## HfNbV4 in F-43m
DFT (r2SCAN) results
average Bader charge of Hf: 1.06 e
average Bader charge of Nb: 0.16 e
average Bader charge of V: -0.30 e

## La4CoSb2 in I4/mmm
r²SCAN+rVV10 results
average Bader charge of La: 1.24 e
average Bader charge of Co: -1.33 e
average Bader charge of Sb: -1.81 e